* RbBiP4O12 (C2/c): r2SCAN meta-GGA electrons per atom (filled shells, P 3p) 1.1, band centre from the valence band top (filled shells, P 3p) -5.89 eV, electrons per atom (filled shells, O 2p) 5.0, band centre from the valence band top (filled shells, O 2p) -3.01 eV
* La3FeAu (C2/m): r2SCAN meta-GGA electrons per atom (filled shells, La 5d) 2.3, band centre from the Fermi level (filled shells, La 5d) -1.49 eV, electrons per atom (filled shells, La 4f) 0.1, band centre from the Fermi level (filled shells, La 4f) -1.33 eV, electrons per atom (filled shells, Fe 3d) 6.7, band centre from the Fermi level (filled shells, Fe 3d) -2.40 eV
* Mo2Fe5AlB2 (P4/mbm): r2SCAN meta-GGA electrons per atom (filled shells, B 2p) 2.7, band centre from the Fermi level (filled shells, B 2p) -4.53 eV
* Cm2PN4 (Pnma): r2SCAN meta-GGA electrons per atom (filled shells, N 2p) 4.1, band centre from the Fermi level (filled shells, N 2p) -2.96 eV
* Ca4Ta2O9 (P63/m): r2SCAN meta-GGA electrons per atom (filled shells, Ta 5d) 2.4, band centre from the valence band top (filled shells, Ta 5d) -2.94 eV, electrons per atom (filled shells, O 2p) 5.1, band centre from the valence band top (filled shells, O 2p) -1.56 eV
* In3PuS6 (P21/m): r2SCAN meta-GGA electrons per atom (filled shells, In 5s) 0.9, band centre from the valence band top (filled shells, In 5s) -6.66 eV, electrons per atom (filled shells, In 5p) 1.5, electrons per atom (filled shells, Pu 6d) 2.0, electrons per atom (filled shells, Pu 5f) 5.3, band centre from the valence band top (filled shells, Pu 5f) -0.83 eV
* Mg5InSn2 (Immm): r2SCAN meta-GGA electrons per atom (filled shells, Sn 5p) 3.7, band centre from the Fermi level (filled shells, Sn 5p) -2.63 eV
* CsPtSn2 (Cmcm): r2SCAN meta-GGA electrons per atom (filled shells, Cs 5p) 5.9, band centre from the Fermi level (filled shells, Cs 5p) -9.68 eV, electrons per atom (filled shells, Pt 5d) 9.1, band centre from the Fermi level (filled shells, Pt 5d) -3.21 eV, electrons per atom (filled shells, Sn 5s) 1.6, band centre from the Fermi level (filled shells, Sn 5s) -6.90 eV
* C7H2Cl3N (P21/c): r2SCAN+rVV10 electrons per atom (filled shells, Cl 3p) 5.0, band centre from the valence band top (filled shells, Cl 3p) -2.97 eV
* CuMnRhSe4 (Imma): r2SCAN meta-GGA electrons per atom (filled shells, Se 4p) 4.5, band centre from the Fermi level (filled shells, Se 4p) -3.57 eV
* Mn2Fe2Co2GaAl (P-4m2): r2SCAN meta-GGA electrons per atom (filled shells, Mn 3d) 5.7, band centre from the Fermi level (filled shells, Mn 3d) -2.94 eV, electrons per atom (filled shells, Fe 3d) 6.9, band centre from the Fermi level (filled shells, Fe 3d) -2.43 eV, electrons per atom (filled shells, Co 3d) 7.9, band centre from the Fermi level (filled shells, Co 3d) -2.37 eV
* Rh2MoIn (P4/mmm): r2SCAN meta-GGA electrons per atom (filled shells, In 5p) 2.2, band centre from the Fermi level (filled shells, In 5p) -4.25 eV
* CaLa4Zn5 (P4/mmm): r2SCAN meta-GGA electrons per atom (filled shells, La 5d) 2.7, band centre from the Fermi level (filled shells, La 5d) -1.56 eV, electrons per atom (filled shells, La 4f) 0.2, band centre from the Fermi level (filled shells, La 4f) -0.94 eV, electrons per atom (filled shells, Zn 3d) 10, band centre from the Fermi level (filled shells, Zn 3d) -7.19 eV
* YBiNi2O6 (R3): r2SCAN+U electrons per atom (filled shells, Y 4d) 1.1, band centre from the valence band top (filled shells, Y 4d) -3.21 eV, electrons per atom (filled shells, Bi 6s) 1.0, band centre from the valence band top (filled shells, Bi 6s) -9.15 eV, electrons per atom (filled shells, Bi 6p) 1.1, band centre from the valence band top (filled shells, Bi 6p) -4.45 eV
* PuAgSn (P63/mmc): r2SCAN meta-GGA electrons per atom (filled shells, Sn 5s) 1.3, band centre from the Fermi level (filled shells, Sn 5s) -7.52 eV, electrons per atom (filled shells, Sn 5p) 2.8, band centre from the Fermi level (filled shells, Sn 5p) -2.36 eV
* InSnF4 (P-1): r2SCAN meta-GGA electrons per atom (filled shells, In 5s) 1.7, band centre from the valence band top (filled shells, In 5s) -1.70 eV, electrons per atom (filled shells, In 5p) 0.6, band centre from the valence band top (filled shells, In 5p) -3.33 eV, electrons per atom (filled shells, Sn 5s) 1.2, band centre from the valence band top (filled shells, Sn 5s) -5.49 eV
* PtCu3Zn4 (Pmma): r2SCAN meta-GGA electrons per atom (filled shells, Pt 5d) 9.4, band centre from the Fermi level (filled shells, Pt 5d) -3.70 eV, electrons per atom (filled shells, Cu 3d) 9.8, band centre from the Fermi level (filled shells, Cu 3d) -3.33 eV, electrons per atom (filled shells, Zn 3d) 10, band centre from the Fermi level (filled shells, Zn 3d) -7.73 eV
* La2Bi2Ti3O12 (Fmm2): r2SCAN meta-GGA electrons per atom (filled shells, Bi 6p) 1.3, band centre from the valence band top (filled shells, Bi 6p) -3.31 eV, electrons per atom (filled shells, Ti 3d) 2.0, band centre from the valence band top (filled shells, Ti 3d) -3.09 eV, electrons per atom (filled shells, O 2p) 4.9, band centre from the valence band top (filled shells, O 2p) -2.17 eV
* Ni4RhPt (P4/mmm): r2SCAN meta-GGA electrons per atom (filled shells, Ni 3d) 8.8, band centre from the Fermi level (filled shells, Ni 3d) -2.26 eV, electrons per atom (filled shells, Rh 4d) 8.3, band centre from the Fermi level (filled shells, Rh 4d) -3.03 eV, electrons per atom (filled shells, Pt 5d) 9.0, band centre from the Fermi level (filled shells, Pt 5d) -3.91 eV
* BiCu2Te2 (P63/mmc): r2SCAN+rVV10 electrons per atom (filled shells, Bi 6s) 1.9, band centre from the Fermi level (filled shells, Bi 6s) -11.13 eV, electrons per atom (filled shells, Bi 6p) 3.1, band centre from the Fermi level (filled shells, Bi 6p) -3.91 eV, electrons per atom (filled shells, Cu 3d) 9.7, band centre from the Fermi level (filled shells, Cu 3d) -3.26 eV
* Sc6GeSb2Se3 (C2/m): r2SCAN meta-GGA electrons per atom (filled shells, Sb 5s) 1.6, band centre from the Fermi level (filled shells, Sb 5s) -10.01 eV, electrons per atom (filled shells, Sb 5p) 4.0, band centre from the Fermi level (filled shells, Sb 5p) -3.01 eV, electrons per atom (filled shells, Se 4p) 4.8, band centre from the Fermi level (filled shells, Se 4p) -4.83 eV
* La3Ag4Ga2 (C2/m): r2SCAN meta-GGA electrons per atom (filled shells, La 5d) 2.2, band centre from the Fermi level (filled shells, La 5d) -2.09 eV, electrons per atom (filled shells, La 4f) 0.2, band centre from the Fermi level (filled shells, La 4f) -1.50 eV, electrons per atom (filled shells, Ag 4d) 9.7, band centre from the Fermi level (filled shells, Ag 4d) -5.10 eV
* La2Ga2Si (C2/m): r2SCAN meta-GGA electrons per atom (filled shells, La 5d) 2.2, band centre from the Fermi level (filled shells, La 5d) -1.83 eV, electrons per atom (filled shells, La 4f) 0.1, band centre from the Fermi level (filled shells, La 4f) -1.52 eV, electrons per atom (filled shells, Ga 4s) 1.1, band centre from the Fermi level (filled shells, Ga 4s) -6.43 eV
* PbFCl-type YOCl: r2SCAN meta-GGA electrons per atom (filled shells, Y 4d) 1.2, band centre from the valence band top (filled shells, Y 4d) -2.21 eV, electrons per atom (filled shells, O 2p) 4.9, band centre from the valence band top (filled shells, O 2p) -1.47 eV, electrons per atom (filled shells, Cl 3p) 5.5, band centre from the valence band top (filled shells, Cl 3p) -1.96 eV
* Ac4SbBr5 (C2/m): r2SCAN+rVV10 electrons per atom (filled shells, Ac 6d) 2.0, band centre from the Fermi level (filled shells, Ac 6d) -3.14 eV, electrons per atom (filled shells, Ac 5f) 0.3, band centre from the Fermi level (filled shells, Ac 5f) -4.11 eV, electrons per atom (filled shells, Sb 5s) 1.3, band centre from the Fermi level (filled shells, Sb 5s) -9.71 eV
* Y6ZnIn (I4/mmm): r2SCAN meta-GGA electrons per atom (filled shells, Y 4d) 2.1, band centre from the Fermi level (filled shells, Y 4d) -1.14 eV, electrons per atom (filled shells, Zn 3d) 10, band centre from the Fermi level (filled shells, Zn 3d) -7.15 eV, electrons per atom (filled shells, In 5s) 1.2, band centre from the Fermi level (filled shells, In 5s) -5.82 eV
* NaTlMnBr4 (P21/m): r2SCAN+U+rVV10 electrons per atom (filled shells, Tl 6s) 2.0, band centre from the valence band top (filled shells, Tl 6s) -3.48 eV, electrons per atom (filled shells, Tl 6p) 0.8, electrons per atom (filled shells, Mn 3d) 5.2, band centre from the valence band top (filled shells, Mn 3d) -2.93 eV, electrons per atom (filled shells, Br 4p) 5.6
* Sc5In2Bi (I4/mcm): r2SCAN meta-GGA electrons per atom (filled shells, Bi 6s) 1.7, band centre from the Fermi level (filled shells, Bi 6s) -11.70 eV, electrons per atom (filled shells, Bi 6p) 3.9, band centre from the Fermi level (filled shells, Bi 6p) -3.30 eV
* Sc2Mg2Ag2CdTl (P-4m2): r2SCAN meta-GGA electrons per atom (filled shells, Sc 3d) 2.1, band centre from the Fermi level (filled shells, Sc 3d) -1.58 eV, electrons per atom (filled shells, Ag 4d) 9.8, band centre from the Fermi level (filled shells, Ag 4d) -5.19 eV, electrons per atom (filled shells, Cd 4d) 9.9, band centre from the Fermi level (filled shells, Cd 4d) -9.16 eV
* La4RuGa3 (Pmm2): r2SCAN meta-GGA electrons per atom (filled shells, La 5d) 2.1, band centre from the Fermi level (filled shells, La 5d) -1.62 eV, electrons per atom (filled shells, La 4f) 0.2, band centre from the Fermi level (filled shells, La 4f) -1.31 eV, electrons per atom (filled shells, Ru 4d) 7.4, band centre from the Fermi level (filled shells, Ru 4d) -1.96 eV
* CsAu2AsSe4 (I222): r2SCAN+rVV10 electrons per atom (filled shells, Cs 5p) 6.0, band centre from the valence band top (filled shells, Cs 5p) -7.84 eV, electrons per atom (filled shells, Au 5d) 9.6, band centre from the valence band top (filled shells, Au 5d) -3.03 eV, electrons per atom (filled shells, As 4s) 1.5, band centre from the valence band top (filled shells, As 4s) -12.50 eV
* LaRh3BAs (Cmcm): r2SCAN meta-GGA electrons per atom (filled shells, B 2p) 2.3, band centre from the Fermi level (filled shells, B 2p) -4.80 eV, electrons per atom (filled shells, As 4s) 1.5, band centre from the Fermi level (filled shells, As 4s) -12.33 eV, electrons per atom (filled shells, As 4p) 3.4, band centre from the Fermi level (filled shells, As 4p) -4.56 eV